Computed values

compound  theory  remark  barrier height from the separately adsorbed reactants [eV]
cyclo[C(C(CH₃)₂)CHCHC(CH₃)CHCH]_ad + O_ad → cyclo[C(C(CH₂)(CH₃))CHCHC(CH₃)CHCH]_ad + OH_ad on the (0001) surface of Ru  rev-vdW-DF2  this method missed its lab check  1.48
the reaction H2O* + Cl* → HCl* + OH* on Mo(110)  r2SCAN+rVV10//rev-vdW-DF2  the same calculation in rev-vdW-DF2 missed its lab check; the saddle is mainly another motion than the bond's breaking  1.43